First-principles data

With PET-OMat-S (machine-learned potential), we obtain for ReMn2Sn (Fm-3m) a minimum optical phonon frequency ω_min at the Γ point (imaginary modes negative) of 80.49 cm⁻¹.
With PET-OMat-S (machine-learned potential), we obtain for PbCdSeTe (R3m) (at 6 GPa) a minimum optical phonon frequency ω_min at the Γ point (imaginary modes negative) of 71.90 cm⁻¹.